DFT results

| Crystal | Space group | Case | Method | Result |
|---|---|---|---|---|
| K3Sc3SeS2Te3 | Cm | - | PBEsol | mh* (harmonic average over directions) 0.313 m₀; Hill shear modulus 25.04 GPa; isotropic Young's modulus in the Voigt–Reuss–Hill (VRH) scheme 62.25 GPa; maximum zone-centre phonon frequency ω_max of the modelled cell 280.4 cm^-1; mixing energy relative to KScSeTe and KScSTe in the R3m structure 0.841 meV atom⁻¹; Hill-averaged Poisson ratio 0.243 |
| In3GaAl2Sb6 | Pmm2 | - | GW (G0W0@r2SCAN) | calculated band-gap energy 0.97 eV |
| InAl6N7 | R3m | -0.5% uniaxial strain along [0001] | HSE12s | calculated band-gap energy 2.70 eV |
| BiInO3 | Cm | - | r2SCAN | E_form -1.52 eV per atom |
| Re3N | P-6m2 | - | HISS | mean density of states in a window of roughly ±0.2 eV centred on EF 0.343 states/eV per atom; Fermi velocity averaged over the Fermi surface 7.328 10⁵ m/s |
| Zn2SnSiO6 | R3 | +1.2% biaxial strain in the (11-20) plane | CHGNet 0.3.0+D3(BJ) (machine-learned potential) | volume per atom 10.2 Å3/atom |
| K2CdThTeS3 | Pm | - | PET-MAD-S 1.6+D3(BJ) (machine-learned potential) | vt (polycrystal) 2.014 km s⁻¹; θD from the mean sound velocity 218.0 K |
| YTi2Ru3 | P4/mmm | - | PBEsol+SOC | mean density of states in a window of roughly ±0.2 eV centred on EF 0.369 states/eV per atom |
| orthorhombic NiGe | Pnma | +0.8% biaxial strain in the (010) plane | MACE-MPA-0 (machine-learned potential) | energy relative to the unstrained structure 0.613 meV atom⁻¹; direction-averaged in-plane stress σip (positive for tension) 0.889 GPa |
| VPtGe | P21/m | +3% biaxial strain in the (100) plane | PET-OMat-S (machine-learned potential) | volume per atom 15.2 Å3/atom |
| LaCo2B2 | I4/mmm | at 12 GPa | SG4 | ρλ figure of merit for c-axis transport 8.307 10⁻¹⁶ Ω m² |
| Y4Hf3ZrSb4 | C2/m | - | GAM | mean density of states in a window of roughly ±0.4 eV centred on EF 0.886 states/eV per atom; mixing energy relative to YZrSb and YHfSb in the I4/mmm structure -1.161 meV atom⁻¹ |